r2SCAN predicts that an In atom (bonded to 6 O; 3.73 Å from the defect) at an O vacancy holding one H (charge -1; as H on metal; the missing O was bonded to 1 In, 1 Ga and 1 Zn; nearest metals Ga at 1.5 Å, Zn at 1.9 Å, In at 2.0 Å, Zn at 3.4 Å and Zn at 3.7 Å) in amorphous In-Ga-Zn oxide (In:Ga:Zn = 2:1:2) (remark: such values missed their lab check, which had only other elements; a learned potential made the glass; it may ionize in a larger cell; metals trap two of the electrons, and in HSE06 such forms are almost never as stable as charge +1) has a quadrupole coupling constant C_Q of ¹¹⁵In of 180 MHz and a η<sub>Q</sub> of 0.73.
RPBE on r2SCAN+rVV10 geometries predicts that a short-circuited metal-insulator-metal stack (metal: Pt(111), insulator: wurtzite Al<sub>0.67</sub>Sc<sub>0.33</sub>N(0001)) (8 cation planes thick, ordered alloy with zigzag chains of the rarer cation, fcc Pt strained to fit the film, single domain, with 1/3 O added for each outermost cation at its top interface, polarized away from the top interface) (remark: not checked against measurements; an interface reacted; includes any change in the interface's reconstruction) has a formation energy of the O-rich interface from the stoichiometric one, referenced to O<sub>2</sub> at 0 K without correction of -2.49 eV per O added.
HSE06 on r2SCAN+rVV10 geometries gives Sc/P co-substituted Pca2₁ Hf<sub>0.5</sub>Zr<sub>0.5</sub>O<sub>2</sub> (Sc on 3.12% of cation sites, P on 3.12% of cation sites) (stress-free, single Hf<sub>15</sub>Zr<sub>15</sub>ScPO<sub>64</sub> special quasirandom structure, collective polarization reversal through the nonpolar tetragonal intermediate) (remark: not checked against measurements; the tetragonal structure is distorted) a polarisation switching barrier of 53.4 meV per formula unit.
HSE06 predicts that a V_O–2H complex near the interface of SiO<sub>2</sub> on the polar GaN faces (0.7 Å into amorphous SiO<sub>2</sub> from interface 1 (Ga face, (0001), of GaN)) (remark: one site in one model; not checked against measurements) has an energy change upon passivation, with atoms supplied by or released as H<sub>2</sub> molecules and the Fermi energy at the center of the GaN bandgap (negative when exothermic) of -1.51 eV.
r2SCAN+rVV10 predicts that single Sc atom on freestanding 1H-MoTe<sub>2</sub> monolayer with an Te divacancy formed by removing the top and bottom Te atoms of one column (at the saddle point for penetration through the sheet) has an atom-to-midplane distance of the sheet of 1.55 Å, a Q<sub>B</sub>(Sc) of 1.43 e, a Sc magnetic moment (Hirshfeld) of 0.07 μB, a spin moment of the whole cell (N↑ − N↓) of 1 μB, a minimum Sc–Mo distance of 2.71 Å and a minimum Sc–Te distance of 2.96 Å.
r2SCAN+rVV10//rev-vdW-DF2 gives the reaction Si2H6* → 2 SiH3* on Ni/Si-terminated NiSi(111) precovered with 1.7 CH2CHCH2 per nm² (1.16 nm² cell) (remark: the same calculation in rev-vdW-DF2 missed its lab check on clean surfaces' barriers; an adsorbed state may be short-lived; it may split as it lands; the saddle has no imaginary mode on a rigid slab; the surface itself rearranges; an earlier saddle may be higher) an E<sub>a</sub> from the adsorbed reactant of 0.01 eV.
LDA + Kubo-Greenwood on PBEsol geometries predicts that randomly placed Ta atoms on Cu sites in Cu (space group Fm-3m) (2.9 per 100 lattice sites, atoms at rest, averaged over directions) has a ρ<sub>res</sub> of 36.8 μΩ cm and a residual resistivity per unit defect concentration of 13 μΩ cm per % of sites.
r2SCAN+rVV10 predicts that a two-layer WSSe stack with atomic planes Se, W, S, S, W, Se from bottom to top, in the intermediate stacking halfway between AbA BcB and AbA CaC (biaxially strained by -2%, stacking written from the bottom layer up, anion sites capitalized) (remark: not checked against measurements) has an energy difference ΔE with respect to the AbA BcB stacking order of 13.99 meV per unit cell and a spacing of the atomic planes bounding the van der Waals gap of 3.222 Å.
r2SCAN on HSE06 geometries predicts that the O-Ta pair (O<sub>i</sub>–Ta<sub>Hf</sub>) in hafnium zirconate (HfZrO<sub>4</sub>) (space group Pc, no. 7) (polar orthorhombic phase, Hf and Zr in alternate (001) planes, charge -2, spin 1/2, about C1 symmetry, nucleus: O with 2 Zr at 2.07 to 2.17 Å, 1 Hf at 2.08 Å and 1 Ta at 2.65 Å, 2.65 Å from the atom with the most spin) has a ¹⁷O NQCC of -1.33 MHz and a spin-up minus spin-down electron count in the atom's Voronoi cell of 0.008 electrons.
RPBE on rescaled r2SCAN geometries gives an unsupported (0001) film with a thickness of 0.66 nm, made of hexagonal tantalum disilicide (TaSi<sub>2</sub>) (space group P6<sub>2</sub>22, no. 180) (3-atomic-layer-thick film) (remark: this method missed its lab check on elements' work functions) a work function of 4.10 eV.
LAK on r2SCAN geometries gives an In atom (bonded to 5 O and 1 H; to 5 O without the defect; 1.97 Å from the defect) at interstitial H (charge -1; as H on metal; nearest metals In at 1.9 Å, In at 2.0 Å, Zn at 2.5 Å, In at 3.0 Å and In at 3.6 Å) in amorphous mixed oxide of indium, gallium and zinc in the atomic proportions 10:1:1 (remark: such values missed their lab check, which had only other elements; a learned potential made the glass; usually not the lowest form at this charge) a quadrupole coupling constant C_Q of ¹¹⁵In of 194 MHz.
HISS + transition-state theory with r2SCAN prefactors predicts that interstitial H in amorphous Ga-Zn oxide (Ga:Zn = 5:1) (174-atom sample no. 6) (remark: a learned potential made the glass; the activation energy is too high, to judge by measurements) has a log D (base 10, D in cm²/s) for the +1 charge state at 100 °C of -26.6, a log D (base 10, D in cm²/s) for the +1 charge state at 200 °C of -21.2, a log D (base 10, D in cm²/s) for the +1 charge state at 300 °C of -17.6 and a log D (base 10, D in cm²/s) for the +1 charge state at 400 °C of -15.0.
r2SCAN predicts that orthorhombic dinickel silicide (Ni<sub>2</sub>Si) (space group Pnma, no. 62) (structure type Co<sub>2</sub>Si, lattice parameters b < a < c, [100] tensile test under uniaxial stress conditions) has a true stress at 1% tensile strain of 1.42 GPa, a true stress at 2.5% tensile strain of 3.13 GPa, a true stress at 3.8% tensile strain of 3.92 GPa, a true stress at 4.4% tensile strain of 4.22 GPa, a true stress at 5% tensile strain of 4.47 GPa and a true stress at 6.2% tensile strain of 4.66 GPa.
HSE06 predicts that Sc on Si's site next to interstitial F in 4H-SiC (space group P63mc) (4H polytype, charge +1, spin 1/2, on the quasi-cubic site of Si, about Cs symmetry, nucleus: C with 3 Si at 1.82 to 1.85 Å and 1 Sc at 2.06 Å, 3.69 Å from the atom with the most spin, mean of 2 alike) has a principal ¹³C hyperfine coupling constant of smallest magnitude of -0.69 MHz, an A(¹³C) principal value (second largest in magnitude) of -1.23 MHz, a ¹³C hyperfine principal value A<sub>zz</sub> (largest in magnitude) of 8.82 MHz and a part of the ¹³C hyperfine constant a<sub>iso</sub> due to core-electron spin polarization of -3.49 MHz.
optB86b-vdW on r2SCAN geometries gives vacancy-mediated Y diffusion in hexagonal Ti<sub>2</sub>AlN (space group P6<sub>3</sub>/mmc, no. 194) (occupying the Al lattice site, associated with a missing Al atom) (remark: the same calculation in r2SCAN missed its lab check; an upper bound; diffusion in real samples may be far faster) an E<sub>a</sub> for diffusion, equilibrium c<sub>v</sub>, vs. bulk Al of 3.51 eV.
Measurements on Pt (Fm-3m) find a mean surface energy of 2.28 J/m² (at the melting point). LDA on rescaled PBEsol geometries predicts that the (501) surface plane of cubic platinum (Pt) (space group Fm-3m, no. 225) (unreconstructed (100) vicinal) (remark: not checked against measurements) has an E<sub>surf</sub> of 2.48 J/m2.
PBE0-D3(BJ)/SMD//B3LYP-D4 predicts that the rupture of the Si–N linkage upon OH⁻ attack on Si(NH<sub>2</sub>)<sub>2</sub>(OH)–NHSiH<sub>3</sub> (a molecular model of silicon nitride) in aqueous media (associative attack at 1 molar etchant, with 6 more water molecules included explicitly) (remark: this method missed its lab check) has a Gibbs free energy of the fourth transition state (H transfer) relative to the separated reactants at 25 °C of 21.6 kJ/mol, a G(INT4, adduct) − G(separated reactants) at 25 °C of 17.8 kJ/mol, a ΔG(TS5) relative to the separated reactants, Si-N bond breaking with H transfer, 25 °C of 19.8 kJ/mol and a G(product complex) − G(separated reactants) at 25 °C of -38.4 kJ/mol.
r2SCAN+rVV10 gives the etch step *NH + HCl(g) → Cl (on 2 Mo) + *NH-H (HCl splitting its H-Cl bond; once the site has reacted with 1 HCl) on bare (001) face of beta-phase Mo<sub>2</sub>N (1.44 nm² surface cell) (remark: r2SCAN+rVV10's magnetism here may be an artefact; the surface is metastable, as it has a lower form) a ΔZPE of reaction (separated reactants → product) of 0.18 eV.
HSE06 on r2SCAN geometries predicts that an O atom (bonded to 1 In and 2 Ga; 2.36 Å from the defect) at an O vacancy holding one H (charge +1; as H on metal; the missing O was bonded to 2 In and 2 Ga; nearest metals Ga at 1.6 Å, In at 2.2 Å, In at 2.3 Å, Ga at 2.6 Å and Ga at 3.6 Å) in In-Ga-O in the amorphous phase (In:Ga at. ratio 1:1) (remark: such values missed their lab check; a learned potential made the glass) has a C_Q(¹⁷O) of 5.63 MHz.
r2SCAN+rVV10 on rescaled PBEsol geometries gives the open [11-2] step on the (111) surface of cubic cobalt metal (Co) (space group Fm-3m, no. 225) (non-reconstructed (243) vicinal slab, 1 ML step height, 7.3 Å terrace width) (remark: such dipoles came out smaller than the few measured ones) a step dipole moment per repeat unit (positive when it reduces the work function) of 0.394 D.
HSE06 on r2SCAN geometries gives a Ga atom (bonded to 4 O at 1.83 to 1.88 Å) (the lower in coupling of 2 such) in amorphous Ga2O3 (defect-free, quenched sample 6) (remark: such values missed their lab check; a learned potential made the glass) a nuclear quadrupole coupling constant C_Q of ⁷¹Ga of 8.5 MHz.
HSE06 on r2SCAN geometries gives an In atom (bonded to 6 O; 3.97 Å from the defect) at an O vacancy holding one H (charge +1; as H on metal; the missing O was bonded to 3 In and 1 Zn; nearest metals In at 2.1 Å, In at 2.2 Å, In at 2.6 Å, Zn at 3.3 Å and In at 3.4 Å) in In-Zn-O in the amorphous phase (In:Zn at. ratio 5:1) (remark: such values missed their lab check, which had only other elements; a learned potential made the glass) a quadrupole coupling constant C_Q of ¹¹⁵In of -324 MHz.
HSE06 on r2SCAN geometries gives the recoil ejection of F from the surface of amorphous HfO<sub>2</sub> (6.7 OH per nm²) after substitution of F for OH at 3.3 per nm² (F knocked outward at 0° to the surface normal, starting 1.93 Å below the highest atom, 2 F-Hf bonds to the substrate, 1.19 nm² supercell at 0 K) (remark: not checked against measurements; a learned potential made the glass) an unrelaxed removal energy of neutral F (all atoms fixed) of 7.39 eV.
r2SCAN predicts that HfO<sub>2</sub>:N,F in the polar Pca21 orthorhombic phase, 1.56% N and 1.56% F anion-site substitution (uniform P → −P switching, O through the cation planes via Pbcm, unstressed Hf<sub>32</sub>O<sub>62</sub>NF cell) (remark: not checked against measurements) has a polarisation switching barrier of 176.3 meV per formula unit, an end-point energy difference of the switching path (final minus initial) at fixed dopant arrangement of 3.4 meV per formula unit and a spontaneous polarisation along c, taken as half the switched charge of 68.5 μC/cm².